## monoclinic HfO2 (P21/c), Mg on Hf's site next to Zr on Hf's site, charge 0, atom: O with 1 O at 1.50 Å, 1 Hf at 2.19 Å, 1 Zr at 2.22 Å and 1 Mg at 2.27 Å, 2.2 Å from the defect
PBEsol ΔSCF on r2SCAN geometries results
remark: such values missed their lab check; less sure, as charge may have moved towards the hole
oxygen 1s core-electron binding energy minus its value at the same site in the defect-free lattice: 2.29 eV
O 1s core-level binding energy shift relative to the average over O sites in the perfect crystal: 2.06 eV